Calculated properties

With PBE0-D3(BJ)//ωB97X-D3(BJ), we obtain for the gas-phase dissociative ionization e⁻ + Cr(CO)5(NCMe) → Cr(CO)5 + MeCN⁺ + 2 e⁻ (NCMe: acetonitrile) (remark: not checked against measurements) a thermochemical reaction threshold ΔE(0 K) of 13.12 eV.
With B2GP-PLYP-D3(BJ)//ωB97X-D3(BJ), we obtain for the gas-phase dissociative ionization e⁻ + V(NMe2)3 → V(NMe2)2 + NMe2⁺ (rearranged) + 2 e⁻ (remark: not checked against measurements) a thermochemical reaction threshold ΔE(0 K) of 8.92 eV.
Calculations on the gas-phase dissociative electron attachment e⁻ + VO(OEt)3 → V(OEt)3 + O⁻ with PBE0-D3(BJ)//ωB97X-D3(BJ) (remark: not checked against measurements) yield a thermochemical reaction threshold ΔE(0 K) of 4.54 eV.
Calculations on the gas-phase dissociative electron attachment e⁻ + ScCp2Br → ScCp2⁻ + Br with B2GP-PLYP-D3(BJ)//ωB97X-D3(BJ) (remark: not checked against measurements; a ground state's spin is unsure) yield a thermochemical reaction threshold ΔE(0 K) of 4.62 eV.
With ωB97M-V//ωB97X-D3(BJ), we obtain for the gas-phase dissociative electron attachment e⁻ + Ni(allyl)(hfac) → Ni(allyl)⁻ + hfac (hfac: hexafluoroacetylacetonato) (remark: not checked against measurements) a thermochemical reaction threshold ΔE(0 K) of 4.27 eV.
Calculations on the gas-phase dissociative ionization e⁻ + NbF5(PMe3) → NbF5 + PMe3⁺ + 2 e⁻ with ωB97M-V//ωB97X-D3(BJ) (remark: not checked against measurements) yield a thermochemical reaction threshold ΔE(0 K) of 8.93 eV.
Calculations on the gas-phase dissociative ionization e⁻ + La(NEtMe)2(OH) → La(NEtMe)(OH) + NEtMe⁺ (rearranged) + 2 e⁻ with B2GP-PLYP-D3(BJ)//ωB97X-D3(BJ) (remark: not checked against measurements) yield a thermochemical reaction threshold ΔE(0 K) of 8.60 eV.
Calculations on the ionizing collision of an electron with a free MgH(NiPr₂) molecule producing Mg(NiPr₂) + H⁺ + 2e with r2SCAN-D4//ωB97X-D3(BJ) (remark: not checked against measurements) yield a thermochemical reaction threshold ΔE(0 K) of 16.49 eV.
Calculations on the gas-phase dissociative ionization e⁻ + Zr(OMe)4(PH3) → Zr(OMe)3(PH3)⁺ + OCH3 + 2 e⁻ with r2SCAN-D4//ωB97X-D3(BJ) (remark: not checked against measurements) yield a thermochemical reaction threshold ΔE(0 K) of 9.15 eV.
With CCSD(T)//ωB97X-D3(BJ), we obtain for the gas-phase dissociative ionization e⁻ + InF3(NHMe2) → InF2(NHMe2)⁺ + F + 2 e⁻ (remark: not checked against measurements) a thermochemical reaction threshold ΔE(0 K) of 12.13 eV.
With ωB97M-V//ωB97X-D3(BJ), we obtain for the gas-phase dissociative ionization e⁻ + Cr(CO)4(CNMe) → Cr(CO)4 + CNMe⁺ + 2 e⁻ (CNMe: methyl isocyanide) a thermochemical reaction threshold ΔE(0 K) of 13.16 eV.
Calculations on the gas-phase dissociative ionization e⁻ + ZrCl2(OiPr) → ZrCl2 + OiPr⁺ (rearranged) + 2 e⁻ with CCSD(T)//ωB97X-D3(BJ) (remark: not checked against measurements) yield a thermochemical reaction threshold ΔE(0 K) of 11.19 eV.